When a surface O atom (bonded to 5 Al; 2.2 Å below the adsorbate-free surface's top heavy atom; one of 2 alike) beside reacted SiF2 (split into Si (on O) and 2 × F (on Al)) on bare alpha-Al₂O₃ (0001) (surface coverage 0.73 nm⁻²) is calculated with r²SCAN+rVV10 (remark: other products may be lower), the minimum bond distance r_min(O–Al) is 1.86 angstrom and the longest O–Al bond is 2.12 angstrom.